Compound & Case & Functional & Remark & Electron affinity [eV] \\
\hline
GeSSe & ultrathin sheet, +2.4% uniaxial strain in its plane, at right angles to a shortest lattice vector, other dimensions held & HSE & doubtful & 5.56 \\